DFT results

Crystal; Symmetry; Case; Method; Valence band maximum below the vacuum level [eV]
(11-20)-oriented BiScSr2O6 surface; R-3, no. 148; 11.6 Å thick; SCAN+rVV10; 6.23
Zn2SnGeAs4; I-4; (100) surface, 14.4 Å film; BEEF-vdW; 5.22
(010)-oriented Rb2HOBr surface; P21/m, no. 11; 4.4 Å thick; HSE; 5.78
(001)-oriented AgScSe2 surface; P212121, no. 19; 13.1 Å thick; HSE12s; 6.52
BiInO3; Pna21; (010) surface, 11.3 Å film; HLE16; 7.01
(100)-oriented Al4GaSb5 surface; I-4m2, no. 119; 8.7 Å thick; HSE03; 5.11
ZrTiI4; -; sheet; GGA-PBEsol; 4.11
(001)-oriented SnPdS surface; P213, no. 198; 12.2 Å thick; HSE; 5.25
Sc3In2Te6; C2/m; (110) surface, 11.9 Å film; r²SCAN; 4.80
(101)-oriented Li2O surface; P42/mnm, no. 136; 10.0 Å thick; HSE; 4.95
(100)-oriented Zn3Hg2S5 surface; Imm2, no. 44; 7.8 Å thick; r2SCAN+rVV10; 6.15
(100)-oriented HgSr2AsSb surface; Cmc21, no. 36; 9.2 Å thick; HSE; 4.58